Within MACE-MPA-0 (machine-learned potential), orthorhombic HgIrO3 in Cmcm, #63 is found to have a cell volume per atom of 13.9 Å³ per atom.